Computed values

formula; symmetry; case; theory; result
Ga3Co4Ru; #123; -; PBEsol+DMFT; "largest persistent d-electron local moment in the paramagnet 0.370 μ_B; maximum instantaneous local moment of a d shell 1.593 μ_B; quasiparticle mass enhancement factor m*/mb 1.555"
Zn6S5Se; Pm; neutral S vacancy (site 5 of 5), 24-atom cell; DFT (LDA); "calculated widest band gap in the vicinity of the Fermi level 1.398 eV; calculated HOMO-LUMO gap 1.398 eV"
ZrNbSi2As2; P4mm; Hf substituting for Zr, 1 in 4; PET-MAD-S 1.6 (machine-learned potential); substitutional energy 0.24 eV
NiRh4La2As3; #21; Pb-for-As substitution (4-fold site), 1-in-9 replacement; mBEEF; "density of states within about 0.4 eV of the Fermi energy 0.659 states/eV per atom; spin polarization ratio near the Fermi energy -13.47 %; net spin magnetic moment per cell 2.659 μ_B; largest local magnetic moment (spin contribution) 0.854 μ_B"